First-principles data

Task: estimate the r2SCAN result for V12AlSn3 (Pmmm).
Answer: d(log moment)/d(log volume) 2.98 and bulk modulus (K) 116 GPa

Task: estimate the r2SCAN result for CoPdCu (P4/nmm).
Answer: imaginary dielectric function ε2 (interband only) at 3 eV 11 and imaginary dielectric function ε2 (interband only) at 5 eV 4.8

Task: estimate the r2SCAN result for Au3P (Pmmn).
Answer: density of states at the Fermi level 0.25 per eV per atom

Q: What does r2SCAN shifted to the HSE06 gap + SOC give for BiCdCl (Cm, monoclinic)?
A: The long-wavelength refractive index is 3.41, the clamped-ion dielectric permittivity ε(∞) is 11.6, the index of refraction n for 589 nm light is 3.10, the Δn(λ → ∞) is 0.720, the double refraction for 589 nm light is 0.588 and the direct optical absorption onset E_onset at 1 μm⁻¹ is 0.55 eV.

Q: What does r2SCAN give for Ca2Ni3GaAs4 (P-4m2, tetragonal)?
A: The imaginary dielectric function ε2 (interband only) at 3 eV is 12 and the imaginary dielectric function ε2 (interband only) at 5 eV is 8.3.

Task: estimate the r2SCAN result for Ta3VMo8 (Immm) (remark: metallic, and in good metals electrons carry most of the heat).
Answer: bulk/shear modulus ratio 2.21, longitudinal elastic wave velocity (vl) 5.84 km/s, speed of sound (transverse waves) 3.10 km/s, mean sound velocity vm 3.46 km/s, Debye temperature 410 K and minimum lattice thermal conductivity κ_min 1.1 W m-1 K-1

Q: What does r2SCAN+U give for BaCa2CuF8 (P-1, triclinic)?
A: The zz component of the Ba electric-field-gradient tensor in its principal axis system is -17.1 ×10²¹ V/m², the ηQ(Ba) is 0.93, the Ba quadrupolar coupling constant CQ (absolute value) is 97.6 MHz, the highest-frequency Ba NQR line is 55.5 MHz, the zz component of the Ca electric-field-gradient tensor in its principal axis system is 1.81 ×10²¹ V/m² and the ηQ(Ca) is 0.71.

Q: What does r2SCAN+rVV10 give for KIrHCl6 (P1, triclinic)?
A: The formation enthalpy is -1.02 eV atom⁻¹.

Q: What does r2SCAN+rVV10 give for Nb3Te4Se2 (P3m1, trigonal)?
A: The Nb-projected spin moment magnitude from a calculation with spin-orbit coupling is 0.52 μ_B.

Q: What does r2SCAN give for PmBiO4 (C2/c, monoclinic)?
A: The occupation n_2p per O atom is 4.9 and the VBM-referenced center of mass of the occupied O 2p partial DOS is -1.78 eV.

Q: What does r2SCAN give for BaUZrO6 (P-31c)?
A: The zz component of the Zr electric-field-gradient tensor in its principal axis system is 3.85 ×10²¹ V/m², the ηQ(Zr) is 0.00, the Zr quadrupolar coupling constant CQ (absolute value) is 16.4 MHz, the highest-frequency Zr NQR line is 4.92 MHz, the zz component of the O electric-field-gradient tensor in its principal axis system is 1.04 ×10²¹ V/m² and the ηQ(O) is 0.52.

Task: estimate the r2SCAN shifted to the HSE06 gap result for NaTaO2 (P63/mmc, hexagonal).
Answer: real part of the refractive index at 589 nm with the electric field perpendicular to c 3.19 and RI at 589 nm (along c) 2.06

Q: What does r2SCAN give for Ca2Pt4Sn3 (Cmce)?
A: The atomic volume is 20.6 A^3/atom.

Task: estimate the r2SCAN+rVV10 result for CuMnInSe3 (Cm, monoclinic).
Answer: mean net atomic charge of Cu from Bader analysis 0.42 e, mean net atomic charge of Mn from Bader analysis 1.10 e, mean net atomic charge of In from Bader analysis 1.11 e and mean net atomic charge of Se from Bader analysis -0.88 e

Q: What does r2SCAN+rVV10 give for Tl4OTe (P21/m, monoclinic)?
A: The αs (opaque sample) is 61 %, the VLT (10 nm film) is 30 %, the hyperbolic spectral bandwidth Δ(ħω) is 0.00 eV and the average imaginary part of the interband relative permittivity (800–2500 nm) is 2.3.

Q: What does r2SCAN give for CaIrF6·2H2O (P21/c)?
A: The maximum integrated spin magnetization within an atomic sphere is 0.50 μ_B and the ΔE (lowest non-altermagnetic order minus lowest altermagnetic order) is -0.3 meV per magnetic atom.